Simulation summary

At the MACE-MPA-0 (machine-learned potential) level, CdBaSe2 (P6_3/mmc) shows an elastic constant C44 of 13.08 GPa, a Poisson's ratio (Hill average) of 0.397, a longitudinal speed of sound in a polycrystal of 3.155 km/s, a transverse speed of sound in a polycrystal of 1.304 km/s and an elastic Debye temperature of 141.8 K. At the HSE12 level, Nb6RhAu (Pm-3) shows a density of states within about 0.4 eV of the Fermi level of 0.628 states/eV per atom. According to r2SCAN+D3(BJ), TlGaSSe (P63mc) (+1.2% biaxial strain in the (0001) plane) (remark: without LO-TO splitting) has a highest zone-center phonon frequency of 285 cm⁻¹. According to HSE06, AuLaSO2 (P2_1) ((001)-plane biaxial strain: -3.6%) has a calculated band gap of 2.2 eV.